| crystal | case | functional | remark | result |
|---|---|---|---|---|
| triclinic CaGe2O5 | +3% [010] uniaxial strain | revPBE+D3(BJ) | - | mean electron mass 0.34 m_e |
| SnPtS2Se2 | ultrathin sheet, uniaxially strained in-plane by +2%, normal to a shortest lattice vector, remaining dimensions unchanged | PBE0@PBE | doubtful | electron affinity 4.05 eV |